Formula & Symmetry & System & Method & Remark & Result \\
\hline
BiO$_{3}$Sc & Cc & under biaxial strain of -1.5% in the (001) plane & GGA-PBEsol & - & lowest optical phonon at the zone centre (negative if imaginary) 12.10 cm⁻¹ \\
Ag$_{8}$F$_{6}$S & R$\bar{3}$ & +1.5% equibiaxial strain in (10$\bar{1}$0), other strain components zero & PET-MAD-S 1.6 (machine-learned potential) & - & lowest optical phonon at the zone centre (negative if imaginary) 22.49 cm⁻¹ \\
AlCuGe$_{2}$O$_{6}$ & R3 & P = 8 GPa & r²SCAN & - & lowest optical phonon at the zone centre (negative if imaginary) 118.7 cm⁻¹ \\
HNb$_{2}$ & C2/m & - & HSEsol & - & lowest optical phonon at the zone centre (negative if imaginary) -416.5 cm⁻¹ \\
AsLaZn & P6$_{3}$/mmc & - & optB88-vdW & doubtful: the pseudopotential, basis or grid may have caused an error & lowest optical phonon at the zone centre (negative if imaginary) 66.17 cm⁻¹ \\
Cu$_{5}$Si & P$\bar{6}$2m & - & HSE06 & - & lowest optical phonon at the zone centre (negative if imaginary) 108.5 cm⁻¹ \\
Hg2SnGeP4 & I-4 & - & SevenNet-0 (machine-learned potential) & - & lowest optical phonon at the zone centre (negative if imaginary) 39.93 cm⁻¹ \\
Al$_{2}$B$_{2}$GaP$_{5}$ & Cm & +3% axial strain in the [010] direction & GGA-PBEsol & - & lowest optical phonon at the zone centre (negative if imaginary) 101.2 cm⁻¹ \\
Ga$_{4}$HfPt$_{2}$Zr & Amm2 & P = 4 GPa & GGA-PBEsol & - & lowest optical phonon at the zone centre (negative if imaginary) 80.52 cm⁻¹ \\
NiAgCu2 & I-4m2 & - & HISS & - & lowest optical phonon at the zone centre (negative if imaginary) 123.7 cm⁻¹ \\
Mg3HgS2Se2 & R3m & on the lattice of Cd3HgS2Se2 & r²SCAN & - & lowest optical phonon at the zone centre (negative if imaginary) 29.92 cm⁻¹ \\
La$_{2}$NaO$_{6}$Ta & P2$_{1}$/c & applied [010]–[100] shear of +0.75% & CHGNet 0.3.0 (machine-learned potential) & - & lowest optical phonon at the zone centre (negative if imaginary) 46.48 cm⁻¹ \\
Mo$_{2}$RhTa$_{3}$ & P4/mmm & - & GGA-PBEsol & - & lowest optical phonon at the zone centre (negative if imaginary) 70.73 cm⁻¹; resistivity from phonons at 300 K (in the basal plane) 22.34 μΩ cm; resistivity from phonons at 300 K (along c) 31.99 μΩ cm; electron-phonon coupling constant λ 0.489; electrons' mean free path at 300 K 7.161 nm \\
AlIrLiTa & F$\bar{4}$3m & - & r²SCAN & - & lowest optical phonon at the zone centre (negative if imaginary) 171.0 cm⁻¹; mean electronic relative permittivity 18.48; long-wavelength refractive index (mean over directions) 4.299; birefringence (extraordinary less ordinary index) 0.000 \\
Pt$_{3}$W & I4/mmm & P = 5 GPa & EAM (force field) & - & lowest optical phonon at the zone centre (negative if imaginary) 94.92 cm⁻¹ \\
AgGaO$_{8}$Te$_{2}$ & C2/m & in the AgInTe$_{2}$O$_{8}$ lattice & HSE06 & - & lowest optical phonon at the zone centre (negative if imaginary) 29.19 cm⁻¹ \\